First-principles data

| Compound | Symmetry | System | Method | Remark | Result |
|---|---|---|---|---|---|
| barium gallate | Cmc21 | negative charge carriers (e⁻) | r2SCAN + spin-orbit coupling | - | thermopower at 900 K for a doping level of 1e+18 cm⁻³ -512 μV K⁻¹; thermopower at 900 K for a doping level of 1e+19 cm⁻³ -316 μV K⁻¹; thermopower at 900 K for a doping level of 1e+20 cm⁻³ -139 μV K⁻¹ |
| CsGaHP3O10 | C2 | electrons | HSE06 + spin-orbit coupling | - | thermopower at 900 K for a doping level of 1e+18 cm⁻³ -543 μV K⁻¹; thermopower at 900 K for a doping level of 1e+19 cm⁻³ -346 μV K⁻¹; thermopower at 900 K for a doping level of 1e+20 cm⁻³ -163 μV K⁻¹ |
| K2LiVO4 | C2/m | holes | r2SCAN + spin-orbit coupling | The holes are so heavy that they may hop rather than move in bands, which the calculation assumes | thermopower at 900 K for a doping level of 1e+18 cm⁻³ 902 μV K⁻¹; thermopower at 900 K for a doping level of 1e+19 cm⁻³ 703 μV K⁻¹; thermopower at 900 K for a doping level of 1e+20 cm⁻³ 505 μV K⁻¹; thermopower at 900 K for a doping level of 1e+21 cm⁻³ 308 μV K⁻¹ |
| Ba2InGaS5 (barium indium gallium sulfide) | Cmc21 | hole-type charge carriers | r2SCAN + spin-orbit coupling | - | thermopower at 900 K for a doping level of 1e+18 cm⁻³ 723 μV K⁻¹; thermopower at 900 K for a doping level of 1e+19 cm⁻³ 525 μV K⁻¹; thermopower at 900 K for a doping level of 1e+20 cm⁻³ 330 μV K⁻¹; thermopower at 900 K for a doping level of 1e+21 cm⁻³ 156 μV K⁻¹ |
| sulvanite-type copper vanadium telluride | P-43m | negative charge carriers (e⁻) | r2SCAN + spin-orbit coupling | The undoped crystal's own electrons and holes change the coefficient by 10 μV/K or more up to 10¹⁹ per cm³ at 600 K and up to 10²⁰ at 900 K, and the second set's often at heavier doping and lower temperature too. Those values, of which some even have their sign reversed, hang on the gap, and on giving electrons and holes the same relaxation time. r2SCAN usually makes a gap too narrow. HSE06 gives these bands a gap of 1.00 eV | thermopower at 900 K for a doping level of 1e+18 cm⁻³ 266 μV K⁻¹; thermopower at 900 K for a doping level of 1e+19 cm⁻³ 83 μV K⁻¹; thermopower at 900 K for a doping level of 1e+20 cm⁻³ -419 μV K⁻¹; thermopower at 900 K for a doping level of 1e+21 cm⁻³ -261 μV K⁻¹ |